DFT results

When Te on C's site in 3C-SiC (F-43m) (charge +1, 1 unpaired electron, no free-carrier scattering, 1e20 defects/cm³) is calculated with HSE06 (partly with r2SCAN force constants) + T-matrix and Boltzmann transport (remark: the same calculation in r2SCAN missed its lab check on dopants that give free carriers; leaves out scattering by the defect's spin or reorientation), the mean phonon-defect scattering rate from the mass change alone (2 THz) is 1.5 ns⁻¹, the mean phonon-defect scattering rate from the mass change alone (3 THz) is 13 ns⁻¹, the mean phonon-defect scattering rate from the mass change alone (4 THz) is 110 ns⁻¹, the mean phonon-defect scattering rate from the mass change alone (6 THz) is 260 ns⁻¹, the mean phonon-defect scattering rate from the mass change alone (8 THz) is 80 ns⁻¹ and the mean phonon-defect scattering rate from the mass change alone (12 THz) is 73 ns⁻¹.